We ran r2SCAN meta-GGA on a Ga atom (neighbours O at 1.87, 1.87, 1.88 and 1.93 Å; nearest metal Ga at 3.05 Å; 4.06 Å from the defect) at an O vacancy (charge +1; the missing O was bonded to 1 In and 2 Ga; nearest metals Ga at 1.7 Å, In at 2.0 Å, Ga at 2.4 Å, Zn at 2.7 Å and Ga at 3.6 Å) in amorphous mixed oxide of indium, gallium and zinc in the atomic proportions 1:2:1 (remark: not checked against measurements; a learned potential made the glass; this method's Ga and In couplings were 30 to 70% too small in two measured radicals; the isotropic part lacks core polarization; this form is never the stable one in HSE06) and found that its ⁶⁹Ga isotropic hyperfine coupling constant is 62.9 MHz, its principal hyperfine parameter A_ii(⁶⁹Ga), smallest by absolute value is 60.7 MHz, its principal value of A(⁶⁹Ga) with the second-largest magnitude is 61.0 MHz and its ⁶⁹Ga hyperfine principal value (largest in magnitude) is 66.9 MHz. We ran scalar-relativistic LDA on a single gas-phase pair of neutral Fe and Hg atoms (lowest state found, E(AB) − E(A) − E(B)) (remark: not checked against measurements) and found that its interaction energy at a separation of 0.8 Å is 442.0 eV, its interaction energy at a separation of 0.9 Å is 267.9 eV, its interaction energy at a separation of 1 Å is 168.4 eV, its interaction energy at a separation of 1.1 Å is 108.5 eV, its interaction energy at a separation of 1.2 Å is 70.51 eV and its interaction energy at a separation of 1.3 Å is 46.20 eV. When the aqueous equilibrium [Ti(OH)4(H2O)2] + C6H9NO6 ⇌ [Ti(C6H6NO6)(OH)(H2O)] + 4 H2O (ligand, in any protonation state: nitrilotriacetate) is calculated with ωB97M-V/C-PCM//B3LYP-D4 with no outer waters (remark: not checked against measurements, and ωB97M-V/SMD's mean absolute error on binding constants is 8.1 log units), the decadic logarithm of K_eq at 25 °C is 21.7. When the reaction SiCl* → Cl* + Si* on Si-terminated C49-TiSi2(021) (axes a < c < b) is calculated with harmonic transition-state theory on rev-vdW-DF2 (remark: this method missed its lab check on barriers), the log₁₀ of the forward rate constant k_f (s⁻¹) at 200 °C is 5.0, the log₁₀ of the forward rate constant k_f (s⁻¹) at 300 °C is 6.3, the log₁₀ of the forward rate constant k_f (s⁻¹) at 400 °C is 7.2 and the log10 of the reverse rate coefficient in s⁻¹ per surface site at 300 °C, for unit coverages of the reacting species is 4.8. We ran scalar-relativistic r2SCAN on a single gas-phase pair of neutral C and Hf atoms (most stable electronic state found within the spin-unrestricted approach) and found that its net number of unpaired electrons at 1.6 Å is 2. We ran r2SCAN+rVV10 on the reaction Ru(PhEt)(Et-chd) → Ru(PhEt)* + Et-chd (Ru(PhEt)(Et-chd) = (1-ethyl-1,4-cyclohexadiene)(ethylbenzene)ruthenium) on AlN(0001), with NH2 on three in four of the top Al atoms and NH3 on the rest (1.00 nm² cell) (remark: not checked against measurements; the polar slab has an unscreened field; the product isn't quite the equation's) and found that its ΔE_r for non-interacting reactants going to non-interacting products is 1.64 eV. We ran LAK + Boltzmann transport with a constant relaxation time on rock salt ScSe (crystal structure from r2SCAN) (remark: the same calculation in r2SCAN missed its lab check on Hall coefficients for a constant mean free path; the lattice has imaginary phonons at 295 K in one or more functionals) and found that its ordinary Hall coefficient R_0 in the weak-field limit at 295 K (negative for electron-like carriers) is -2.00 ×10⁻¹⁰ m³/C. We ran scalar-relativistic MP2 on a single gas-phase pair of neutral K and Ir atoms (lowest electronic state found, classical scattering, repulsive part of the potential, vs. center-of-mass energy) (remark: not checked against measurements; far from CCSD(T), as second order isn't enough) and found that its momentum-transfer cross section at 100 eV is 4.11 Å², its momentum-transfer cross section at 300 eV is 2.63 Å², its momentum-transfer cross section at 1000 eV is 1.48 Å² and its momentum-transfer cross section at 3000 eV is 0.771 Å². When 4-methylamino-3-penten-2-one adsorbed on hydroxylated α-Al2O3(0001), with 15.3 bridging OH per nm² (molecular adsorption, coverage 0.73 nm⁻²) is calculated with ωB97M-V//r2SCAN+rVV10 (remark: not checked against measurements), the energy of adsorption, negative when adsorption is favorable is -1.05 eV. We ran RPBE on rescaled r2SCAN geometries on a free-standing 1.18 nm thick (001) film of AsNb (space group I4_1md, #109) (8 atomic planes, different top and bottom terminations (top: Nb), ordered array of 8.3 Cl adatoms per nm² on the upper surface, at 300 K, current flow in the poorer-conducting in-plane ⟨100⟩ direction) (remark: not checked against measurements) and found that its width-normalized ballistic conductance is 3.54 G₀/nm, its ballistic conductance per unit area is 0.231 ×10¹⁵ S/m², its ballistic conductance per area normalized to the bulk value is 4.32, its electrical conductivity normalized to the bulk value for the same constant relaxation time is 2.74 and its ballistic conductance normalised by that of the bare film for the same transport direction is 0.835. When the second transition state in the aqueous cleavage of the Si-H bond of Si(OSiH3)3-H (a cluster model of silicon's native oxide) by OH⁻ (3 further explicit waters, etchant at 1 mol/L, associative path; at this point: Si-H breaks) is calculated with ωB97M-V/SMD//B3LYP-D4, the Wiberg bond order between the central Si and the leaving H is 0.24, the intrinsic atomic orbital (IAO) charge on the Si center is 1.82 e and the leaving H atom charge (IAO) is -0.43 e. When an adlayer of SiF on Si-terminated Mo5Si3(110) (1.01 nm² cell) is calculated with rev-vdW-DF2 (remark: not checked against measurements; lies above a mixture of thinner and denser layers in rev-vdW-DF2), the average formation energy ΔE_form per adsorbed species at 6.0 adsorbates/nm², with gaseous HF, SiH4 and H2 as references is -1.50 eV. When an O atom (bonded to 3 In; 3.67 Å from the defect) at interstitial H (charge +1; as a hydroxyl; nearest metals Zn at 2.2 Å, In at 2.6 Å, In at 2.7 Å, In at 2.8 Å and In at 2.9 Å) in amorphous mixed oxide of indium, gallium and zinc in the atomic proportions 10:1:1 is calculated with r2SCAN meta-GGA (remark: not checked against measurements; a learned potential made the glass; without the cell's charged background, about 0.2 eV higher per unit of positive charge; with the core hole its sign may differ), the initial-state ΔBE(O 1s) vs. the O mean in the defect-free film is -0.10 eV and the defect-induced initial-state shift in the O 1s binding energy of the same atom is -0.02 eV. When the reaction Si-C + NH3 → Si-NH2 + H-C of one molecule with one Si-C bond in hydrogenated amorphous silicon carbide (a-SiC:H, 42 at.% H, Si40C44H60 cell) (local geometry of one 1.92 Å bond selected for an energetically low transition state: target Si linked to 1 H and 3 C, outgoing C to 4 Si with back bonds at 82°, 110° and 130° to the reacting bond) is calculated with r2SCAN+rVV10 (remark: the glass is a bond-switching model; the molecule falls apart with no barrier), the ZPE(products) − ZPE(free reactant molecule) − ZPE(empty glass) is 0.08 eV. We ran RPBE on rescaled rev-vdW-DF2 geometries on a single N impurity on a lattice site in the uppermost plane of the stepped (211) surface of Rh (off-site relaxation of N) (remark: the same calculation in rev-vdW-DF2 missed its lab check on pure metals; metastable, as the impurity lies lower away from the site) and found that its N-on-Rh defect formation energy E_f (chemical potentials: gas-phase NH3 − 3/2 H2 for N, elemental solid for Rh) is 1.17 eV and its energy of segregation from the corresponding site 4.5 Å deep to this site (negative if favorable) is -2.54 eV. When electron-impact ion-pair formation from gas-phase CH2CHO yielding HCO⁺ and CH2⁻ (parent molecule: vinoxy radical) is calculated with ωB97M-V//ωB97X-D3(BJ) (remark: not checked against measurements), the reaction threshold energy from thermochemistry at 0 K is 11.82 eV. When [InF(OH)(H2O)4]⁺(aq) (singlet with an octahedral ligand arrangement) is calculated with B3LYP-D4/C-PCM with 12 explicit outer waters, the average In–F bond length is 2.095 angstrom, the mean bond length ⟨In–OH⟩ is 2.118 angstrom, the average In–O_w bond distance is 2.231 angstrom, the number of hydrogen bonds accepted from the solute by outer-shell water molecules is 9 and the hydrogen-bond number N_HB (donor: outer waters, acceptor: solute) is 4. We ran PBEsol + Boltzmann transport with a constant relaxation time on Mg2Ir5AlB2 (space group P4/mbm) (r2SCAN structure) (remark: the same calculation in r2SCAN missed its lab check on Hall coefficients for a constant mean free path; a component's sign depends on the scattering that is assumed; so anisotropic that a polycrystal's value can lie far from the mean) and found that its low-field ordinary Hall constant at 295 K for a field applied along the a direction (positive if hole-like) is 1.96 ×10⁻¹⁰ m³/C, its low-field ordinary Hall coeff. (295 K, B ∥ c, n-type negative) is 0.007 ×10⁻¹⁰ m³/C and its ordinary Hall coefficient R_0 in the weak-field limit at 295 K, averaged over directions (negative for electron-like carriers) is 1.31 ×10⁻¹⁰ m³/C. When the +2 charge state of the peroxide created when holes self-trap in amorphous 1:3:6 In-Ga-Zn oxide (on atoms within a few Å of an O site at the top of the valence band, originally bonded to Zn at 1.96 Å, Zn at 1.96 Å, Zn at 2.02 Å, Zn at 2.04 Å, Fermi level at the conduction band minimum, against the perfect film) is calculated with DD-PBE0 (remark: a learned potential made the glass; not checked against measurements, and a related check on crystals missed; one site in one model), the formation energy in charge state +2 is 4.34 eV. When a Mo atom (bonded to 2 O and 2 Cl) of gaseous dichlorodioxomolybdenum (MoO2Cl2) (free molecule) is calculated with RPBE ΔSCF on r2SCAN+rVV10 geometries (remark: its lab check passed, but lacked some of these elements; its calibration, in a metal, may not carry over; functionals disagree widely; less sure for a transition metal in a compound), the Mo 3d5/2 core ionization energy (vacuum-level reference, calibrated using one measured peak) is 239.15 eV. We ran r2SCAN meta-GGA on a Zn atom (bonded to 4 O; 2.48 Å from the defect) at interstitial H (charge +1; as a hydroxyl; nearest metals Zn at 2.5 Å, Zn at 2.7 Å, Zn at 2.8 Å, Ga at 2.8 Å and Ga at 3.1 Å) in amorphous Ga-Zn oxide (Ga:Zn = 1:2) (remark: such values missed their lab check; a learned potential made the glass; includes a lasting rearrangement of the glass) and found that its ⁶⁷Zn quadrupole coupling C_Q (eQV_zz/h) is 16.0 MHz and its η_Q is 0.16. We ran r2SCAN+rVV10//rev-vdW-DF2 on the reaction tmeda* → CH3N(CH2)CH2CH2N(CH3)CH3* + H* on Ni/Si-terminated NiSi(111) (tmeda: tetramethylethylenediamine) (remark: not checked against measurements) and found that its ΔE_rxn (species adsorbed separately) is -0.50 eV. When an N atom (in C3H9HfNO; bonded to 2 C and Hf) of the adsorbed product of the step (O)2Hf(NEtMe)2* + H2O → (O)2Hf(NEtMe)(OH)* + HNEtMe (earlier: Hf(NEtMe)4 binds at O-H and loses NEtMe as HNEtMe, then the grafted group loses NEtMe as HNEtMe to another O-H) on amorphous SiO2 surface with OH at an areal density of 4.1 nm⁻² (surface coverage 0.69 nm⁻²) is calculated with r2SCAN+rVV10 (remark: one small patch, and a learned potential made the glass; the surface is metastable, as it has a lower form; the product may have lower forms), the d_N-C is 1.46 angstrom, the d_N-Hf is 2.00 angstrom and the height above the topmost non-hydrogen atom of the adsorbate-free surface is -0.3 angstrom. When an O atom (bonded to 3 Ga; 2.89 Å from the defect) at interstitial H (charge -1; as H on metal; nearest metals Ga at 1.6 Å, Ga at 2.8 Å, Ga at 2.9 Å, Ga at 3.0 Å and Ga at 3.2 Å) in amorphous Ga2O3 is calculated with LAK on r2SCAN geometries (remark: such values missed their lab check; a learned potential made the glass; usually not the lowest form at this charge), the ¹⁷O C_Q is 4.46 MHz. We ran ωB97M-V//ωB97X-D3(BJ) on the AsCl3⁻ + O dissociation channel of electron attachment to an isolated AsOCl3 molecule (remark: not checked against measurements) and found that its reaction threshold energy from thermochemistry at 0 K is 1.09 eV. We ran scalar-relativistic Hartree-Fock on a single gas-phase pair of neutral Li and Pt atoms (lowest state found, E(AB) − E(A) − E(B)) (remark: not checked against measurements) and found that its interaction energy at a separation of 0.4 Å is 730.8 eV, its interaction energy at a separation of 0.45 Å is 522.9 eV, its interaction energy at a separation of 0.5 Å is 381.3 eV and its interaction energy at a separation of 0.6 Å is 213.6 eV. When the etch step (*O)(*Si)(*SiH)SiF + HF(g) → (*O)(*Si)SiF2 + *SiH2 (HF breaking the Si-Si dimer bond; O inserted in one of its back bonds) on Si(100)-(2×1), with one H on each dimer atom (1.18 nm² cell) is calculated with transition-state theory on r2SCAN+rVV10 (remark: this method missed its lab check on barriers), the log10 r (r in s⁻¹ per free site) from the gas phase at 1 Torr, 25 °C is -14.6, the log10 r (r in s⁻¹ per free site) from the gas phase at 1 Torr, 250 °C is -7.0, the log10 r (r in s⁻¹ per free site) from the gas phase at 1 Torr, 600 °C is -2.8, the log10 of the unimolecular rate constant in s⁻¹ at 25 °C, adsorbed state to transition state is -10.9, the log10 of the unimolecular rate constant in s⁻¹ at 250 °C, adsorbed state to transition state is -1.0 and the log10 of the unimolecular rate constant in s⁻¹ at 600 °C, adsorbed state to transition state is 4.3. When the gas-phase reaction SiCl3OCH(CH2N(CH3)2)(CH3) → CH3CHCHN(CH3)CH3 + SiCl3OH is calculated with optB88-vdW//PBE0-D3(BJ) (remark: the same calculation in ωB97M-V missed its lab check on main-group barriers), the activation enthalpy of an individual reaction step at 298 K is 197.4 kJ mol⁻¹. When SiF2(ads) on Si-terminated MoSi2(112), tetragonal phase is calculated with rev-vdW-DF2, the shortest bond from adsorbate Si to surface Si is 2.29 angstrom, the nearest surface Mo distance from adsorbate Si is 2.50 angstrom and the fluorine–silicon bond length in the adsorbate is 1.61 angstrom. We ran LAK on r2SCAN geometries on an In atom (neighbours O at 2.06, 2.10, 2.11, 2.12 and 2.24 Å; nearest metal In at 3.19 Å; 2.28 Å from the defect) at an O vacancy (charge +1; the missing O was bonded to 4 In; nearest metals In at 2.2 Å, In at 2.2 Å, In at 2.3 Å, In at 2.3 Å and Ga at 3.8 Å) in amorphous mixed oxide of indium, gallium and zinc in the atomic proportions 3:1:1 (remark: not checked against measurements; a learned potential made the glass; it may ionize in a larger cell; the isotropic part lacks core polarization; this form is never the stable one in HSE06) and found that its a_iso(¹¹⁵In) is 50.6 MHz, its ¹¹⁵In hyperfine coupling tensor principal component (smallest in magnitude) is 46.7 MHz, its ¹¹⁵In HFCC (intermediate-magnitude principal component) is 48.1 MHz and its principal ¹¹⁵In hyperfine coupling constant of greatest magnitude is 56.9 MHz. We ran LC-ωPBE-D3(BJ)/SMD//B3LYP-D4 with no outer waters on the formation of [Mn(C5H7O2)(H2O)4]⁺ from [Mn(H2O)6]²⁺ and C5H7O2⁻ with release of 2 H2O in aqueous solution (ligand, in any protonation state: acetylacetonate) (remark: the same calculation in ωB97M-V/SMD missed its lab check; the method's mean absolute error on like measurements is 8.8 log units) and found that its binding constant expressed as log10 K at 25 °C is 14.0. When the gas-phase reaction HfCl4 + Si(OSiH3)3 → HfCl3 + SiCl(OSiH3)3 (second reactant: a molecular model of an E′ centre, which is a threefold Si with an unpaired electron; surface modeled: silica) is calculated with PBE0-D3(BJ)//ωB97X-D3(BJ) (remark: not checked against measurements; the saddle lies below the separated products; another of the model's groups binds in the highest saddle, which may lie too low; strong spin-orbit coupling is left out), the activation enthalpy ΔH‡ at 298 K for the doublet pathway from isolated reactants is -30.1 kJ mol⁻¹.